Computed values

## Ag1 Au1 Pd4 Sn4 (space group Pm, No. 6)
r2SCAN meta-GGA results
formation energy: -0.35 eV per atom

## LiTaO2 (space group P-6m2)
WC results
remark: doubtful: it includes the strain energy of another functional's geometry
formation energy: -1.85 eV per atom

## Au6Ni5 (space group Immm)
r2SCAN meta-GGA results
formation energy: 0.14 eV per atom

## Cd2 S3 Zn1 (space group I4/mmm, No. 139)
r2SCAN-L results
remark: doubtful: it includes the strain energy of another functional's geometry
formation energy: -0.66 eV per atom